r²SCAN with HSE06 band edges gives a Ga antisite on the Sc site in orthorhombic Sr<sub>2</sub>ScGaO<sub>5</sub> a transition level above valence band (+1/0) of 0.61 eV and a transition level below conduction band (+1/0) of 3.89 eV.
HSE predicts that a substitutional Sr impurity at the Hf site next to a substitutional Al impurity at the Hf site in ordered Hf<sub>0.5</sub>Zr<sub>0.5</sub>O<sub>2</sub> [Pc] (ordered arrangement of the alloy atoms) (remark: the host may rearrange around Al_Hf–Sr_Hf(-1)) has a transition level above valence band (-1/-3) of 1.87 eV and a transition level below conduction band (-1/-3) of 3.72 eV.
r²SCAN with HSE06 band edges predicts that a vacancy on the O sublattice in Zn<sub>2</sub>MoO<sub>4</sub>(TeO<sub>3</sub>) [P2<sub>1</sub>] (Wyckoff position 2a (0.25, 0.99, 0.05)) has a transition level above valence band (+2/0) of 2.70 eV and a transition level below conduction band (+2/0) of 2.10 eV.
r²SCAN+rVV10 with HSE06 band edges predicts that O vacancy in Te4O9 [R-3] (site 18f at 0.02 0.17 0.26) (remark: further charges may be stable) has a transition level above valence band (+2/0) of 1.59 eV and a transition level below conduction band (+2/0) of 1.98 eV.
HSE gives a vacancy on the Al sublattice next to a substitutional Y impurity at the Al site in corundum (Al<sub>2</sub>O<sub>3</sub>) (remark: Y_Al–v_Al can rearrange into a lower defect) a transition level above valence band (0/-1) of 1.36 eV, a transition level below conduction band (0/-1) of 6.75 eV, a transition level above valence band (-1/-3) of 1.97 eV and a transition level below conduction band (-1/-3) of 6.14 eV.
DD-RSH-CAM predicts that a substitutional Ni impurity at the Cu site in Cu<sub>2</sub>HgSiS<sub>4</sub> [Pmn2<sub>1</sub>] has a transition level above valence band (+1/0) of 1.93 eV and a transition level below conduction band (+1/0) of 0.22 eV.
DD-RSH-CAM predicts that a vacancy on the N sublattice in Li<sub>8</sub>N<sub>2</sub>Se [I4<sub>1</sub>md] has a transition level above valence band (+3/+2) of 0.91 eV, a transition level below conduction band (+3/+2) of 2.83 eV, a transition level above valence band (+2/+1) of 1.62 eV, a transition level below conduction band (+2/+1) of 2.12 eV, a transition level above valence band (+1/0) of 3.47 eV and a transition level below conduction band (+1/0) of 0.26 eV.
HSE gives N on O's site in Sr2MgTeO6 [C2/m] (site 8j at 0.02 0.26 0.28) a transition level above valence band (+1/0) of 1.25 eV, a transition level below conduction band (+1/0) of 3.33 eV, a transition level above valence band (0/-1) of 2.26 eV and a transition level below conduction band (0/-1) of 2.32 eV.
DD-RSH-CAM gives a Mg antisite on the W site in Mg<sub>3</sub>WN<sub>4</sub> [Pmn2<sub>1</sub>] a transition level above valence band (-2/-3) of 3.39 eV, a transition level below conduction band (-2/-3) of 2.18 eV, a transition level above valence band (-3/-4) of 4.67 eV and a transition level below conduction band (-3/-4) of 0.90 eV.
HSE predicts that a substitutional N impurity at the O site in hexagonal perovskite Ba<sub>5</sub>Ta<sub>4</sub>O<sub>15</sub> (at (0.5, 0, 0) on a 3e lattice site) has a transition level above valence band (+1/0) of 1.23 eV, a transition level below conduction band (+1/0) of 3.30 eV, a transition level above valence band (0/-1) of 1.56 eV and a transition level below conduction band (0/-1) of 2.97 eV.
r²SCAN with HSE06 band edges predicts that a vacancy on the As sublattice in B<sub>2</sub>AsP [P-4m2] (remark: further charges may be stable) has a transition level above valence band (+1/0) of 0.81 eV, a transition level below conduction band (+1/0) of 0.99 eV, a transition level above valence band (0/-1) of 1.80 eV and a transition level below conduction band (0/-1) of 0.00 eV.
HSE predicts that N on O's site in LiTlHPO3 [C2] (site 4c at 0.15 0.56 0.59) has a transition level above valence band (+1/0) of 1.43 eV, a transition level below conduction band (+1/0) of 3.71 eV, a transition level above valence band (0/-1) of 1.91 eV and a transition level below conduction band (0/-1) of 3.23 eV.
r²SCAN+rVV10 with HSE06 band edges predicts that a substitutional Tb impurity at the Cd site in ordered Cd<sub>0.5</sub>Zn<sub>0.5</sub>Te [P-4m2] (remark: 4f levels left out) has a transition level above valence band (+1/0) of 1.80 eV and a transition level below conduction band (+1/0) of 0.01 eV.
HSE predicts that a vacancy on the Au sublattice in RbAuBr<sub>4</sub> [P2<sub>1</sub>/c] has a transition level above valence band (+1/0) of 1.68 eV, a transition level below conduction band (+1/0) of 0.76 eV, a transition level above valence band (0/-1) of 1.78 eV and a transition level below conduction band (0/-1) of 0.66 eV.
HSE predicts that a La antisite on the Ga site in rhombohedral LaGaO<sub>3</sub> has a transition level above valence band (+2/+1) of 0.44 eV, a transition level below conduction band (+2/+1) of 5.03 eV, a transition level above valence band (+1/0) of 0.71 eV, a transition level below conduction band (+1/0) of 4.77 eV, a transition level above valence band (0/-1) of 5.42 eV and a transition level below conduction band (0/-1) of 0.05 eV.
HSE gives V_Cu in kesterite-type copper zinc germanium sulfide (site 2c at 0 0.5 0.25) a transition level above valence band (0/-1) of 0.07 eV and a transition level below conduction band (0/-1) of 1.83 eV.